At the r2SCAN with HSE06 band edges level, a v_Cu center in wurtzstannite Cu2ZnGeS4 (optimal growth conditions for forming the defect) shows an energy of defect formation with the Fermi level at the gap centre of 0.10 eV.

According to DFT-r2SCAN, a (110) slab of orthorhombic SrCu2O3 (space group Cmmm, No. 65) (a half-occupied layer of O termination above Cu, O and Sr, from the bulk band edges) has an ionization potential (IP) of 5.6 eV.